Computed values

## shorted thin-film capacitor of wurtzite-structured Al<sub>0.67</sub>Sc<sub>0.33</sub>N(0001) with Ti-terminated TiN(111) as top and bottom electrodes, 8 cation planes thick, ordered alloy with zigzag chains of the rarer cation, rock-salt TiN strained to fit the film, single domain, with Al in place of the metal of the electrode's first plane at its top interface, polarized toward the top interface, planes counted from the interface that the polarization points away from
r2SCAN+rVV10 results
remark: not checked against measurements; the electrode is strained by up to 5.6%
g(E<sub>F</sub>) for cation layer 7: 0.0031 per eV per cation
g(E<sub>F</sub>) for cation layer 8: 0.021 per eV per cation